Computed values

1. gaseous Ru(acac)2(CO)⁻, doublet, anion of: bis(acetylacetonato)(carbonyl)ruthenium: ωB97X-D3(BJ) highest Hirshfeld spin population on one acetylacetonato ligand 0.07, Hirshfeld spin population on the carbonyl ligand 0.01